Simulation summary

Calculations on P_O in rutile titanium dioxide (space group P42/mnm) with DD-RSH-CAM (remark: this charge state isn't settled) yield a nearest-neighbour P–O distance, charge state +7 of 1.50 angstrom, a P dopant offset from the lattice site at q = +7 of 2.65 angstrom, a nearest-neighbour P–O distance, charge state +5 of 1.57 angstrom, a P dopant offset from the lattice site at q = +5 of 1.60 angstrom, a nearest-neighbour P–O distance, charge state +4 of 1.57 angstrom and a P dopant offset from the lattice site at q = +4 of 1.58 angstrom. Calculations on MoOCl4 adsorbed on a full inhibitor layer of ethanol (bound by EtOH + OH* → C2H5O* + H2O; 3.4 per nm²), less one molecule per cell, on amorphous SiO2 with 4.1 OH per nm² (1.45 nm² cell) with transition-state theory on ωB97M-V//r²SCAN+rVV10 (remark: not checked against measurements; one patch of a glass that a learned potential made; the slab has a lower form; with estimated vibrations) yield a kB T² d ln k_des/dT for molecular desorption at 400 °C of 1.07 eV, a log10 of the rate constant for non-dissociative desorption in s⁻¹ at 250 °C of 7.9, a log10 of the rate constant for non-dissociative desorption in s⁻¹ at 400 °C of 10.2 and a log10 of the rate constant for non-dissociative desorption in s⁻¹ at 550 °C of 11.7. With ωB97M-V//ωB97X-D3(BJ), we obtain for gaseous CH3OCHC(CH3)2OH (remark: not checked against measurements) an adiabatic ionization energy (AIE) of 6.26 eV. Calculations on an O atom (bonded to 2 In and 1 Ga at 1.83 to 2.21 Å) in amorphous InGaZnO4 of low density (5.24 g/cm³) (defect-free, quenched sample 7) with LAK on r²SCAN geometries (remark: such values missed their lab check; a learned potential made the glass) yield a ¹⁷O quadrupolar coupling constant C_Q of 5.13 MHz.